Computed values

1. tetragonal Y₂Rh₅B₂Sb (space group No. 127): a learned potential, on slabs that it relaxed and DFT didn't mean surface energy of the equilibrium shape, from slabs that a learned potential relaxed and DFT didn't 1.92 J/m², share of the equilibrium shape on its main form of face, from slabs that a learned potential relaxed and DFT didn't 30 %, flatness of the equilibrium shape, from slabs that a learned potential relaxed and DFT didn't 1.08, elongation of the equilibrium shape, from slabs that a learned potential relaxed and DFT didn't 1, sphericity of the equilibrium shape, from slabs that a learned potential relaxed and DFT didn't 0.96
2. orthorhombic barium zinc oxysulfide (BaZnOS) (space group No. 63): r2SCAN density 5.33 g/cm³, energy above competing phases -22 meV/atom, cohesive energy 4.38 eV/atom